- tetragonal Zn5Se4Te [#119]: HSEsol theoretical electronic band gap 2.02 eV
- hexagonal Ti4AlN2S [#187]: WC enthalpy of formation -1.65 eV atom⁻¹
- orthorhombic Sc3Sb2Se [#71]: PET-OMAD-S (machine-learned potential) modulus of rigidity (Hill average) 41.93 GPa, aggregate Young's modulus Y (VRH) 106.7 GPa, Poisson's ratio (Voigt–Reuss–Hill average) 0.272, speed of sound (longitudinal, polycrystalline) 4.915 km/s, polycrystalline shear wave velocity 2.750 km/s, Debye temperature ΘD from the average sound velocity 321.3 K
- cubic ScNiCoIn [#216]: rev-vdW-DF2+SOC net magnetization 0.21 μB per atom
- monoclinic La2CuAgPt4Zn4 [#10]: LDA (remark: doubtful: it includes the strain energy of another functional's geometry) enthalpy of formation -0.62 eV atom⁻¹
- rhombohedral Pd [#166]: optPBE-vdW (remark: doubtful) mean carrier speed at the Fermi energy 2.153 10⁵ m/s
- monoclinic Fr2RbK3H6 [#8]: r2SCAN mean high-frequency relative permittivity 2.859, orientationally averaged refractive index in the long-wavelength limit 1.691
- tetragonal SrPb2Bi [#123]: r2SCAN mass density 9.272 g/cm^3, ⟨dNN⟩ 3.499 Å, a-axis length 4.948 Å, unit-cell parameter c 5.201 Å, ⟨d⟩ from the Pb site to its 12 NNs 3.559 Å
- SnSi3 [Pmmn]: HSE06 theoretical electronic band gap 0.81 eV
- cubic Y3ScO [#221]: r2SCAN (remark: without LO-TO splitting) highest Γ-point phonon frequency 303 1/cm
- tetragonal Al4N3P [#121]: MACE-MPA-0 (machine-learned potential) enthalpy of formation -1.04 eV atom⁻¹
- rhombohedral FrKCl2 [#166]: revPBE0+SOC theoretical electronic band gap 6.66 eV
- monoclinic La2HfZrO7 [#8], pressurized to 15 GPa: r2SCAN (remark: without LO-TO splitting) highest Γ-point phonon frequency 704 1/cm
- tetragonal Li2GeMoN4 [#82]: MACE-MPA-0 (machine-learned potential) modulus of rigidity (Hill average) 41.31 GPa, aggregate Young's modulus Y (VRH) 104.8 GPa, c11 101.8 GPa, c12 43.19 GPa, c13 69.24 GPa, c33 137.1 GPa
- orthorhombic LaLuAg2Cu2Zn6 [#44], +1.6% equibiaxial strain in (010), other strain components zero: HSE06 density of states within about 0.4 eV of the Fermi energy 0.415 states/eV per atom, ΔE vs. the undeformed cell 5.027 meV/atom, average in-plane normal stress (+ tensile, − compressive) 2.660 GPa
- PtAg3 [Pm-3m], at 8 GPa: HSE06 theoretical electronic band gap 0.00 eV